Computed values

formula & system & method & remark & lowest formation energy plus long-range migration barrier (charge +1) [eV] \\
\hline
hydrogen interstitial defect in a-In-Zn-O, In/Zn = 1/3 & averaged over samples, EF at the CBM, relative to ½H2 & r2SCAN & a learned potential made the glass; the activation energy is too high, to judge by measurements & -0.16 \\